Task: estimate the r2SCAN result for AgIn [Pm].
Answer: average distance d_avg from Ag to the 10 nearest atoms 2.990 angstrom